Simulation summary

Within TASK, PtBr2I2 (Cmmm) (remark: doubtful) is found to have an effective mass of electrons of 0.35 m_e.

HfCrN (P4/nmm) (ε_[001] = +2%, uniaxial) was studied in rMS-RPBEl, where its cell volume per atom equals 11.9 Å3/atom.